| compound | symmetry | system | theory | remark | result |
|---|---|---|---|---|---|
| HfMoSn | I4/mmm | - | PBEsol+DMFT | - | highest long-lived on-site d-electron moment in the paramagnetic (PM) phase 0.144 μ_B; maximum equal-time d-shell moment 1.732 μ_B; quasiparticle mass renormalization 1.083 |
| Co2FeAl | Fm-3m | -3.6% uniaxial strain along [001], other dimensions held | PBEsol+DMFT | - | highest long-lived on-site d-electron moment in the paramagnetic (PM) phase 2.487 μ_B; maximum equal-time d-shell moment 2.718 μ_B |
| Ag1 Sn2 | Fm-3m | +1.6% (111) biaxial strain, out-of-plane dimension fixed | r2SCAN+SOC | doubtful | average DOS within approximately ±0.2 eV of the Fermi level 0.506 states/eV per atom; average Fermi velocity 10.36 10⁵ m/s |
| B2 Ba1 O6 Si1 | R-3 | - | PET-MAD-S 1.6 (machine-learned potential) | - | G_VRH 56.09 GPa; E_VRH 146.7 GPa; C11 323.2 GPa; C12 73.01 GPa; C13 92.99 GPa; C33 116.9 GPa |
| C1 Si7 Sn2 | R3m | +1.5% (0001) biaxial strain, out-of-plane dimension fixed | LDA | - | theoretical bandgap 0.00 eV |
| MgVN2 | R-3m | - | r²SCAN | - | heat of formation -1.15 eV/atom |
| Re3 Ta1 | P4/nmm | - | optB86b-vdW | - | volume 15.6 Å³ per atom |
| Al1 F4 In3 O4 | P3m1 | - | PBEsol | - | volume 14.3 Å³ per atom |